Computed values

[LDA] Ti₂ZrHfO₈ [#35] (remark: doubtful: it includes the strain energy of another functional's geometry): formation energy per atom = -3.62 eV per atom
[rev-vdW-DF2] InB3N4 [P-6m2]: formation energy per atom = 0.75 eV per atom
[PBE+D3(BJ)] HgMg₃O₄ [#65]: formation energy per atom = -2.20 eV per atom
[PBE] copper gallium telluride (CuGaTe₂) [#166]: formation energy per atom = -0.10 eV per atom; vs experiment: CuGaTe2 (I-42d): formation enthalpy -168.2 kJ/mol
[PBE] CuAu-ordered Ga₂SbAs [#115]: formation energy per atom = -0.23 eV per atom
[SevenNet-l3i5 (machine-learned potential)] InNi₄Zr [#216]: formation energy per atom = -0.41 eV per atom
[LDA] ZnMgSi₂O₆ [#146]: formation energy per atom = -2.81 eV per atom
[SCAN] Al₃InSn₂O₈ [#8] (remark: doubtful: it includes the strain energy of another functional's geometry): formation energy per atom = -2.40 eV per atom
[PBE] Ca₄AsSbO [#107] (remark: doubtful: it includes the strain energy of another functional's geometry): formation energy per atom = -1.66 eV per atom
[PBE] vacancy-ordered double perovskite rubidium hexabromostannate: formation energy per atom = -1.31 eV per atom
[PBEsol] SiGa [#119]: formation energy per atom = 0.20 eV per atom
[PBE+U] MgMn7O8 [Cm]: formation energy per atom = -2.10 eV per atom